revPBE gives potassium lutetium tetrafluoride in R-3m (remark: doubtful) a reciprocal of the direction-averaged inverse hole effective mass of 5.325 m_e.
PBEsol+D3 predicts that GaAl2Li3S6 in C2 has a reciprocal of the direction-averaged inverse hole effective mass of 0.434 m_e.
LDA predicts that Sn2Ge2S3Te in Pm has a reciprocal of the direction-averaged inverse hole effective mass of 0.349 m_e.
GGA-PBE gives MgSn3Ge2Si2N8 in P1 a reciprocal of the direction-averaged inverse hole effective mass of 0.810 m_e.
GGA-PBEsol predicts that ordered Rb0.75Na0.25F in Pm-3m (remark: doubtful) has a reciprocal of the direction-averaged inverse hole effective mass of 2.284 m_e.
GGA-PBEsol predicts that Ti2SnSiO8 in I-4m2 has a reciprocal of the direction-averaged inverse hole effective mass of 1.389 m_e and a maximum phonon frequency at Γ (simulation cell) of 928.6 1/cm.
r2SCAN+D3(BJ) predicts that a sheet of BiSbSeTe2 in C2/m (1 layer) (remark: doubtful) has a reciprocal of the direction-averaged inverse hole effective mass of 0.268 m_e.
GGA-PBEsol predicts that Al2InScO6 in R3 (remark: doubtful) has a reciprocal of the direction-averaged inverse hole effective mass of 2.207 m_e.
GGA-PBEsol gives ZnMgSiO4 in I212121 (remark: doubtful) a reciprocal of the direction-averaged inverse hole effective mass of 3.032 m_e.
GGA-PBEsol gives HfZrTi2O8 in C222 (remark: doubtful) a reciprocal of the direction-averaged inverse hole effective mass of 2.592 m_e.
GGA-PBE gives MgZnTe2 in P-4m2 a reciprocal of the direction-averaged inverse hole effective mass of 0.285 m_e, a maximum phonon frequency at Γ (simulation cell) of 263.9 1/cm and an enthalpy of mixing ΔH_mix from the F-43m end members ZnTe and MgTe of 15.77 meV/atom.
WC predicts that ordered GeSe0.5Te0.5 in Cm (remark: doubtful) has a reciprocal of the direction-averaged inverse hole effective mass of 0.257 m_e.
LDA gives delta-zinc chloride a reciprocal of the direction-averaged inverse hole effective mass of 0.979 m_e.
GLLB-SC predicts that Mg3Se2S in Cmc21 has a reciprocal of the direction-averaged inverse hole effective mass of 0.699 m_e.
GGA-PBE gives Sn3Ge6Se2S4Te3 in Cm (remark: doubtful) a reciprocal of the direction-averaged inverse hole effective mass of 0.152 m_e.
PBE+D3(BJ) predicts that Al2Ga3As4P in Cm has a reciprocal of the direction-averaged inverse hole effective mass of 0.172 m_e and an enthalpy of mixing ΔH_mix from the Cm end members Ga3Al2P5 and Ga3Al2As5 of 5.422 meV/atom.
r²SCAN gives LaBiAl2O6 in R3 a reciprocal of the direction-averaged inverse hole effective mass of 1.984 m_e.
GGA-PBE predicts that SrBaOI2 in Ima2 (remark: doubtful) has a reciprocal of the direction-averaged inverse hole effective mass of 1.492 m_e.
GGA-PBE gives AgY2KO4 in C2/m a reciprocal of the direction-averaged inverse hole effective mass of 1.740 m_e.
GGA-PBE predicts that RbKSn2O3 in R-3m has a reciprocal of the direction-averaged inverse hole effective mass of 0.235 m_e, an arithmetic mean of the Voigt and Reuss shear moduli of 18.00 GPa, a polycrystalline Young's modulus (Hill) of 44.02 GPa, a C11 of 77.01 GPa, a C12 of 19.51 GPa and a C13 of 4.45 GPa.
WC gives In4CdMgO8 in F-43m (remark: doubtful) a reciprocal of the direction-averaged inverse hole effective mass of 7.601 m_e.
r²SCAN predicts that BiLiI4 in Imma has a reciprocal of the direction-averaged inverse hole effective mass of 0.779 m_e.
rVV10 predicts that CdAsSe3 in R-3 (remark: doubtful) has a reciprocal of the direction-averaged inverse hole effective mass of 0.652 m_e.
GGA-PBE gives Ta2ScYO8 in P2 (remark: doubtful) a reciprocal of the direction-averaged inverse hole effective mass of 2.770 m_e.